Within r2SCAN meta-GGA, a C dangling bond (backed by three Si) with added F near the interface of SiO2 on the polar faces of 4H-SiC (model 3) (0.9 Å into the 4H-SiC from interface 2, the C face, (000-1), of 4H-SiC against SiO2) (remark: one site in one model; the site was built around H, so may be tight; a lower structure may be missing; not checked against measurements) is found to have an energy gained by moving F from an interstitial site 7.1 Å into 4H-SiC to the bound site, EF at the valence-band edge of 4H-SiC of 3.75 eV, an E_bind(F) w.r.t. F_i 7.1 Å into 4H-SiC, positive if bound, EF = E_midgap of 4H-SiC of 3.55 eV and a ΔEb (positive if bound) with respect to F_i 7.1 Å deep in the 4H-SiC, EF = E_CBM(4H-SiC) of 1.22 eV.